Computed values

Within r2SCAN, AcInOS2 (P4/nmm, #129) is found to have a formation energy per atom of -2.10 eV/atom.
Within HSE06, Ga3Al3N4Sb2 (P3m1) (remark: doubtful: it includes the strain energy of another functional's geometry) is found to have a formation energy per atom of -0.62 eV/atom.
Within OFR2, CuGeAsSe (R3m, #160) (remark: doubtful: it includes the strain energy of another functional's geometry) is found to have a formation energy per atom of -0.16 eV/atom.
Within r2SCAN, La2TiGeO7 (Cmc2_1, #36) is found to have a formation energy per atom of -3.24 eV/atom.
ordered Mg0.5Hg0.5MnTe2 (R3m, #160) was studied in PBEsol (remark: not the ground state), where its formation energy per atom equals -0.16 eV/atom.
Nb3Co3GeSi2 (P-6, #174) was studied in r2SCAN, where its formation energy per atom equals -0.53 eV/atom.
Within HSE06, BaTl2Se2O8 (R-3m, #166) is found to have a formation energy per atom of -1.26 eV/atom.
Within LDA, UCoGe (P63/mmc) is found to have a formation energy per atom of -0.29 eV/atom.
ordered La4SbTe2Se0.5S0.5 (C2/m, #12) was studied in r2SCAN, where its formation energy per atom equals -1.89 eV/atom.
CuV2Se4 (C2/m, #12) was studied in PET-OMat-S (machine-learned potential), where its formation energy per atom equals -0.57 eV/atom.
ordered Ga0.25Sc0.25Al0.5N (I-4m2, #119) was studied in PET-OMAD-S (machine-learned potential), where its formation energy per atom equals -1.17 eV/atom.
Within BEEF-vdW, Mo2VS3Se3 (Cm) (remark: doubtful: it includes the strain energy of another functional's geometry) is found to have a formation energy per atom of -0.75 eV/atom.
Within MACE-MPA-0 (machine-learned potential), CoPtNi3Al3 (P4mm, #99) is found to have a formation energy per atom of -0.52 eV/atom.
Within rVV10, C18H16O2 (P2_1/c, #14) (remark: doubtful: the cell isn't fully relaxed) is found to have a formation energy per atom of -0.18 eV/atom.
Within rev-vdW-DF2, Bi2TeSeS (C2/m) is found to have a formation energy per atom of -0.38 eV/atom.
Within r2SCAN+rVV10, Ti2Nb4Ni9 (P-1, #2) (remark: doubtful: it includes the strain energy of another functional's geometry) is found to have a formation energy per atom of -0.17 eV/atom.
Mg2LiCd3Cu2 (C222, #21) was studied in HSE06 (remark: doubtful: it includes the strain energy of another functional's geometry), where its formation energy per atom equals -0.06 eV/atom.
IrPtGe2Si2 (R-3m) was studied in r2SCAN-L (remark: doubtful: it includes the strain energy of another functional's geometry), where its formation energy per atom equals -0.24 eV/atom.
Within SevenNet-l3i5 (machine-learned potential), MoZr2Se3Te3 (P3m1, #156) (remark: doubtful: it includes the strain energy of another functional's geometry) is found to have a formation energy per atom of -0.87 eV/atom.
Within rSCAN, Rb2MnF5 (P4/mmm, #123) (remark: doubtful: it includes the strain energy of another functional's geometry) is found to have a formation energy per atom of -3.02 eV/atom.
Within r2SCAN, ZrCo2In (Fm-3m, #225) is found to have a formation energy per atom of -0.28 eV/atom.
Cu2MoCl6 (R-3, #148) was studied in r2SCAN+rVV10, where its formation energy per atom equals -0.94 eV/atom.
Co2IrAl4 (R-3m) was studied in PBEsol, where its formation energy per atom equals -0.59 eV/atom.
MoSSe (P3m1, #156) was studied in HSE06+D3(BJ) (remark: doubtful: it includes the strain energy of another functional's geometry), where its formation energy per atom equals -0.88 eV/atom.